First-principles data

2H-CuO₂Y (P6₃/mmc) was studied in evGW0@r²SCAN, where its computed E_g (direct) equals 3.907 eV.